vdW-DF2 predicts that Pt1 Se6 Sn1 Ti1 (P312) (remark: without LO-TO splitting) has a top zone-centre optical mode of 197 cm-1.

DFT-PBEsol predicts that ordered In0.25Ga0.75N (R3m) (remark: without LO-TO splitting) has a top zone-centre optical mode of 709 cm-1.

WC predicts that TlRbHgTe (F-43m) (remark: without LO-TO splitting) has a top zone-centre optical mode of 97 cm-1.

DFT-HSE06 predicts that Bi1 Li1 Zr1 (P4/nmm) (same cell size and shape as ScZrBi) (remark: without LO-TO splitting) has a top zone-centre optical mode of 247 cm-1.

DFT-HSE06 predicts that ordered PdIn0.5Al0.5 (P4/mmm) (remark: without LO-TO splitting) has a top zone-centre optical mode of 277 cm-1.

DFT-r2SCAN gives Al3 In2 P4 Sb1 (R3m) ((11-20) in-plane biaxial strain of -1%) (remark: without LO-TO splitting) a top zone-centre optical mode of 455 cm-1.

DFT-r2SCAN predicts that Au2 In1 Y3 (P4/mmm) ((100) in-plane biaxial strain of +1%) (remark: without LO-TO splitting) has a top zone-centre optical mode of 164 cm-1.

DFT-r2SCAN gives Ga2 Zr1 (P6/mmm) (applied [0001]–[11-20] shear of +3%) (remark: without LO-TO splitting) a top zone-centre optical mode of 299 cm-1.